DFT results

r2SCAN meta-GGA gives an O atom (bonded to 2 In and 1 Ga; to 2 In, 1 Ga and 1 Zn without the defect; 2.92 Å from the defect) at an O vacancy (charge 0; the missing O was bonded to 3 In; nearest metals In at 1.7 Å, In at 2.1 Å, In at 2.4 Å, Ga at 2.9 Å and Ga at 3.5 Å) in InGaZnO4 (amorphous, quench rate = 3 K/ps) (remark: not checked against measurements; a learned potential made the glass; with the core hole its sign may differ) a ΔEB(O 1s, initial state) with respect to the pristine-film O average of -0.10 eV and a ΔEB(O 1s, initial state) with respect to the same site in the defect-free cell of 0.00 eV.
r2SCAN meta-GGA predicts that an O atom (bonded to 2 Ga and 2 Zn; 2.79 Å from the defect) at an O vacancy holding two H (charge +2; as one H on metal and a hydroxyl; the missing O was bonded to 1 Ga and 3 Zn; nearest metals Ga at 1.7 Å, Zn at 2.1 Å, Zn at 2.2 Å, Zn at 2.7 Å and Ga at 3.0 Å) in a-InGaZnO (In:Ga:Zn = 1:3:2) (remark: not checked against measurements; a learned potential made the glass; includes a lasting rearrangement of the glass; without the cell's charged background, about 0.2 eV higher per unit of positive charge; with the core hole its sign may differ) has a ΔEB(O 1s, initial state) with respect to the pristine-film O average of 0.13 eV and a ΔEB(O 1s, initial state) with respect to the same site in the defect-free cell of 0.08 eV.
r2SCAN meta-GGA gives an O atom (bonded to 3 In and 1 Zn; 2.78 Å from the defect) at an O vacancy holding two H (charge +2; as one H on metal and a hydroxyl; the missing O was bonded to 1 In and 3 Zn; nearest metals In at 2.0 Å, Zn at 2.1 Å, Zn at 2.3 Å, Zn at 2.8 Å and Zn at 3.1 Å) in a-InGaZnO (In:Ga:Zn = 3:1:1) (remark: not checked against measurements; a learned potential made the glass; without the cell's charged background, about 0.2 eV higher per unit of positive charge; with the core hole its sign may differ) a ΔEB(O 1s, initial state) with respect to the pristine-film O average of 0.03 eV and a ΔEB(O 1s, initial state) with respect to the same site in the defect-free cell of 0.06 eV.
r2SCAN meta-GGA gives an O atom (bonded to 1 In and 2 Ga; 1.72 Å from the defect) at interstitial H (charge +1; as a hydroxyl; nearest metals Ga at 2.4 Å, In at 2.5 Å, Ga at 2.7 Å, Ga at 2.8 Å and In at 3.2 Å) in amorphous In-Ga-Zn oxide (In:Ga:Zn = 2:2:1) (remark: not checked against measurements; a learned potential made the glass; without the cell's charged background, about 0.2 eV higher per unit of positive charge; with the core hole its sign may differ) a ΔEB(O 1s, initial state) with respect to the pristine-film O average of -0.06 eV and a ΔEB(O 1s, initial state) with respect to the same site in the defect-free cell of -0.04 eV.
r2SCAN meta-GGA gives an O atom (bonded to 3 In and 1 Zn; 3.17 Å from the defect) at an O vacancy holding two H (charge +2; as one H on metal and a hydroxyl; the missing O was bonded to 4 In; nearest metals In at 2.1 Å, In at 2.2 Å, In at 2.3 Å, In at 2.7 Å and In at 3.6 Å) in a-InGaZnO (In:Ga:Zn = 4:1:1) (remark: not checked against measurements; a learned potential made the glass; includes a lasting rearrangement of the glass; without the cell's charged background, about 0.2 eV higher per unit of positive charge; with the core hole its sign may differ) a ΔEB(O 1s, initial state) with respect to the pristine-film O average of 0.05 eV and a ΔEB(O 1s, initial state) with respect to the same site in the defect-free cell of 0.20 eV.
r2SCAN meta-GGA predicts that an O atom (bonded to 3 In and 1 Zn; 3.20 Å from the defect) at interstitial H (charge -1; as a hydroxyl; nearest metals Zn at 2.6 Å, In at 2.6 Å, Zn at 3.0 Å, In at 3.0 Å and In at 3.2 Å) in a-InGaZnO (In:Ga:Zn = 5:1:3) (remark: not checked against measurements; a learned potential made the glass; it may ionize in a larger cell; metals trap two of the electrons, and in HSE06 such forms are almost never as stable as charge +1; includes a lasting rearrangement of the glass; without the cell's charged background, about 0.2 eV higher per unit of positive charge; with the core hole its sign may differ) has a ΔEB(O 1s, initial state) with respect to the pristine-film O average of -0.14 eV and a ΔEB(O 1s, initial state) with respect to the same site in the defect-free cell of -0.02 eV.
r2SCAN meta-GGA predicts that an O atom (bonded to 3 In; 2.91 Å from the defect) at an O vacancy holding one H (charge -1; as H on metal; the missing O was bonded to 3 In and 1 Ga; nearest metals Ga at 1.6 Å, In at 2.2 Å, In at 2.4 Å, In at 2.5 Å and Ga at 3.4 Å) in a-InGaZnO (In:Ga:Zn = 2:1:2) (remark: not checked against measurements; a learned potential made the glass; the structure isn't a minimum in HSE06; it may ionize in a larger cell; metals trap two of the electrons, and in HSE06 such forms are almost never as stable as charge +1; without the cell's charged background, about 0.2 eV higher per unit of positive charge; with the core hole its sign may differ) has a ΔEB(O 1s, initial state) with respect to the pristine-film O average of -0.21 eV and a ΔEB(O 1s, initial state) with respect to the same site in the defect-free cell of -0.06 eV.
r2SCAN meta-GGA predicts that an O atom (bonded to 4 Zn; 3.92 Å from the defect) at interstitial H (charge -1; as a hydroxyl; nearest metals Zn at 2.2 Å, Zn at 2.3 Å, Zn at 2.4 Å, Zn at 2.6 Å and In at 2.8 Å) in amorphous In-Zn oxide (In:Zn = 1:3) (remark: not checked against measurements; a learned potential made the glass; it may ionize in a larger cell; metals trap two of the electrons, and in HSE06 such forms are almost never as stable as charge +1; without the cell's charged background, about 0.2 eV higher per unit of positive charge; with the core hole its sign may differ) has a ΔEB(O 1s, initial state) with respect to the pristine-film O average of -0.13 eV and a ΔEB(O 1s, initial state) with respect to the same site in the defect-free cell of -0.10 eV.
r2SCAN meta-GGA gives an O atom (bonded to 2 Ga and 1 Zn; 3.21 Å from the defect) at interstitial H (charge -1; as H on metal; nearest metals Zn at 1.6 Å, In at 1.9 Å, Ga at 2.8 Å, In at 2.9 Å and In at 2.9 Å) in a-InGaZnO (In:Ga:Zn = 1:2:1) (remark: not checked against measurements; a learned potential made the glass; usually not the lowest form at this charge; without the cell's charged background, about 0.2 eV higher per unit of positive charge; with the core hole its sign may differ) a ΔEB(O 1s, initial state) with respect to the pristine-film O average of -0.26 eV and a ΔEB(O 1s, initial state) with respect to the same site in the defect-free cell of -0.09 eV.
r2SCAN meta-GGA gives an O atom (bonded to 1 In and 2 Ga; 3.43 Å from the defect) at an O vacancy (charge 0; the missing O was bonded to 3 In and 1 Ga; nearest metals Ga at 1.7 Å, In at 2.0 Å, In at 2.5 Å, In at 2.7 Å and In at 3.2 Å) in amorphous In-Ga oxide (In:Ga = 1:1) (remark: not checked against measurements; a learned potential made the glass; it may ionize in a larger cell; with the core hole its sign may differ) a ΔEB(O 1s, initial state) with respect to the pristine-film O average of -0.51 eV and a ΔEB(O 1s, initial state) with respect to the same site in the defect-free cell of -0.09 eV.
r2SCAN meta-GGA predicts that an O atom (bonded to 2 In and 1 Ga; 2.65 Å from the defect) at interstitial H (charge -1; as a hydroxyl; nearest metals Ga at 2.4 Å, In at 2.7 Å, In at 2.7 Å, In at 2.8 Å and In at 2.8 Å) in amorphous In-Ga-Zn oxide (In:Ga:Zn = 2:1:1) (remark: not checked against measurements; a learned potential made the glass; metals trap two of the electrons, and in HSE06 such forms are almost never as stable as charge +1; without the cell's charged background, about 0.2 eV higher per unit of positive charge; with the core hole its sign may differ) has a ΔEB(O 1s, initial state) with respect to the pristine-film O average of -0.29 eV and a ΔEB(O 1s, initial state) with respect to the same site in the defect-free cell of -0.30 eV.
r2SCAN meta-GGA gives an O atom (bonded to 3 In; 3.30 Å from the defect) at interstitial H (charge -1; as a hydroxyl; nearest metals In at 2.3 Å, In at 2.6 Å, In at 2.7 Å, In at 2.8 Å and In at 3.0 Å) in glassy In2O3 (remark: not checked against measurements; a learned potential made the glass; it may ionize in a larger cell; metals trap two of the electrons, and in HSE06 such forms are almost never as stable as charge +1; includes a lasting rearrangement of the glass; without the cell's charged background, about 0.2 eV higher per unit of positive charge; with the core hole its sign may differ) a ΔEB(O 1s, initial state) with respect to the pristine-film O average of -0.29 eV and a ΔEB(O 1s, initial state) with respect to the same site in the defect-free cell of -0.10 eV.
r2SCAN meta-GGA gives an O atom (bonded to 1 Ga and 2 Zn; 3.25 Å from the defect) at an O vacancy (charge 0; the missing O was bonded to 1 Ga and 2 Zn; nearest metals Zn at 1.5 Å, Ga at 1.6 Å, Zn at 1.8 Å, Zn at 3.4 Å and In at 3.6 Å) in a-InGaZnO (In:Ga:Zn = 1:1:4) (remark: not checked against measurements; a learned potential made the glass; with the core hole its sign may differ) a ΔEB(O 1s, initial state) with respect to the pristine-film O average of -0.46 eV and a ΔEB(O 1s, initial state) with respect to the same site in the defect-free cell of -0.12 eV.
r2SCAN meta-GGA predicts that an O atom (bonded to 4 Zn; 3.05 Å from the defect) at an O vacancy (charge 0; the missing O was bonded to 4 Zn; nearest metals Zn at 1.5 Å, Zn at 1.5 Å, Zn at 1.8 Å, Ga at 2.9 Å and Zn at 3.0 Å) in amorphous Ga-Zn oxide (Ga:Zn = 1:2) (remark: not checked against measurements; a learned potential made the glass; with the core hole its sign may differ) has a ΔEB(O 1s, initial state) with respect to the pristine-film O average of -0.09 eV and a ΔEB(O 1s, initial state) with respect to the same site in the defect-free cell of -0.19 eV.
r2SCAN meta-GGA predicts that an O atom (bonded to 2 Ga and 1 Zn; 2.05 Å from the defect) at an O vacancy (charge +2; the missing O was bonded to 1 In, 2 Ga and 1 Zn; nearest metals Ga at 1.9 Å, Ga at 2.2 Å, Zn at 2.3 Å, In at 2.7 Å and Ga at 3.0 Å) in a-InGaZnO (In:Ga:Zn = 2:3:1) (remark: not checked against measurements; a learned potential made the glass; without the cell's charged background, about 0.2 eV higher per unit of positive charge; with the core hole its sign may differ) has a ΔEB(O 1s, initial state) with respect to the pristine-film O average of 0.76 eV and a ΔEB(O 1s, initial state) with respect to the same site in the defect-free cell of 0.99 eV.
r2SCAN meta-GGA gives an O atom (bonded to 3 Ga; 3.39 Å from the defect) (the higher in shift of 2 such) at interstitial H (charge -1; as a hydroxyl; nearest metals Ga at 2.0 Å, Ga at 2.5 Å, Ga at 2.5 Å, Ga at 3.1 Å and Ga at 3.7 Å) in glassy Ga2O3 (remark: not checked against measurements; a learned potential made the glass; metals trap two of the electrons, and in HSE06 such forms are almost never as stable as charge +1; without the cell's charged background, about 0.2 eV higher per unit of positive charge; with the core hole its sign may differ) a ΔEB(O 1s, initial state) with respect to the pristine-film O average of 0.40 eV and a ΔEB(O 1s, initial state) with respect to the same site in the defect-free cell of -0.09 eV.
r2SCAN meta-GGA predicts that an O atom (bonded to 1 In, 1 Ga and 1 Zn; 3.46 Å from the defect) at an O vacancy (charge +2; the missing O was bonded to 1 In, 2 Ga and 1 Zn; nearest metals Zn at 2.3 Å, In at 2.6 Å, Ga at 2.8 Å, Ga at 2.9 Å and Ga at 3.1 Å) in a-InGaZnO (In:Ga:Zn = 1:3:6) (remark: not checked against measurements; a learned potential made the glass; without the cell's charged background, about 0.2 eV higher per unit of positive charge; with the core hole its sign may differ) has a ΔEB(O 1s, initial state) with respect to the pristine-film O average of -0.54 eV and a ΔEB(O 1s, initial state) with respect to the same site in the defect-free cell of -0.24 eV.
r2SCAN meta-GGA predicts that an O atom (bonded to 2 In and 1 Ga; 3.01 Å from the defect) at interstitial H (charge +1; as a hydroxyl; nearest metals Zn at 2.5 Å, Zn at 2.5 Å, In at 2.7 Å, Zn at 2.7 Å and In at 3.0 Å) in a-InGaZnO (In:Ga:Zn = 2:1:3) (remark: not checked against measurements; a learned potential made the glass; without the cell's charged background, about 0.2 eV higher per unit of positive charge; with the core hole its sign may differ) has a ΔEB(O 1s, initial state) with respect to the pristine-film O average of -0.27 eV and a ΔEB(O 1s, initial state) with respect to the same site in the defect-free cell of -0.40 eV.
r2SCAN meta-GGA gives an O atom (bonded to 3 In and 1 Ga; 3.94 Å from the defect) at interstitial H (charge -1; as a hydroxyl; nearest metals Ga at 2.4 Å, Zn at 2.6 Å, Zn at 2.8 Å, In at 2.9 Å and Ga at 3.0 Å) in a-InGaZnO (In:Ga:Zn = 4:2:3) (remark: not checked against measurements; a learned potential made the glass; metals trap two of the electrons, and in HSE06 such forms are almost never as stable as charge +1; without the cell's charged background, about 0.2 eV higher per unit of positive charge; with the core hole its sign may differ) a ΔEB(O 1s, initial state) with respect to the pristine-film O average of 0.65 eV and a ΔEB(O 1s, initial state) with respect to the same site in the defect-free cell of 0.16 eV.
r2SCAN meta-GGA predicts that an O atom (neighbours In at 2.15 Å (which has 6 O), In at 2.22 Å (6 O), In at 2.26 Å (6 O), In at 2.34 Å (5 O); 3.87 Å from the defect) at an O vacancy (charge +2; the missing O was bonded to 3 In and 1 Zn; nearest metals In at 2.5 Å, In at 2.5 Å, In at 2.6 Å, Zn at 2.7 Å and In at 3.3 Å) in amorphous In-Ga-Zn oxide (In:Ga:Zn = 10:1:1) (remark: not checked against measurements; a learned potential made the glass; without the cell's charged background, about 0.2 eV higher per unit of positive charge; with the core hole its sign may differ) has a ΔEB(O 1s, initial state) with respect to the pristine-film O average of 0.18 eV and a ΔEB(O 1s, initial state) with respect to the same site in the defect-free cell of 0.42 eV.
r2SCAN meta-GGA gives an O atom (bonded to 1 In and 2 Ga; 2.82 Å from the defect) at interstitial H (charge +1; as a hydroxyl; nearest metals Ga at 2.5 Å, Ga at 2.6 Å, Ga at 2.6 Å, In at 2.8 Å and In at 2.9 Å) in amorphous In-Ga oxide (In:Ga = 2:1) (remark: not checked against measurements; a learned potential made the glass; without the cell's charged background, about 0.2 eV higher per unit of positive charge; with the core hole its sign may differ) a ΔEB(O 1s, initial state) with respect to the pristine-film O average of -0.21 eV and a ΔEB(O 1s, initial state) with respect to the same site in the defect-free cell of -0.04 eV.
r2SCAN meta-GGA gives an O atom (bonded to 1 In, 1 Ga and 1 Zn; 3.30 Å from the defect) at an O vacancy holding one H (charge -1; as H on metal; the missing O was bonded to 1 In, 1 Ga and 2 Zn; nearest metals Zn at 2.1 Å, In at 2.3 Å, Zn at 2.3 Å, Ga at 2.5 Å and Ga at 3.4 Å) in a-InGaZnO (In:Ga:Zn = 1:1:2) (remark: not checked against measurements; a learned potential made the glass; metals trap two of the electrons, and in HSE06 such forms are almost never as stable as charge +1; includes a lasting rearrangement of the glass; without the cell's charged background, about 0.2 eV higher per unit of positive charge; with the core hole its sign may differ) a ΔEB(O 1s, initial state) with respect to the pristine-film O average of -0.19 eV and a ΔEB(O 1s, initial state) with respect to the same site in the defect-free cell of 0.07 eV.
r2SCAN meta-GGA predicts that an O atom (bonded to 2 In and 2 Zn; 3.87 Å from the defect) at interstitial H (charge -1; as a hydroxyl; nearest metals Zn at 2.3 Å, Zn at 2.4 Å, Zn at 2.5 Å, In at 2.8 Å and Zn at 3.0 Å) in amorphous In-Zn oxide (In:Zn = 1:2) (remark: not checked against measurements; a learned potential made the glass; metals trap two of the electrons, and in HSE06 such forms are almost never as stable as charge +1; without the cell's charged background, about 0.2 eV higher per unit of positive charge; with the core hole its sign may differ) has a ΔEB(O 1s, initial state) with respect to the pristine-film O average of 0.61 eV and a ΔEB(O 1s, initial state) with respect to the same site in the defect-free cell of -0.15 eV.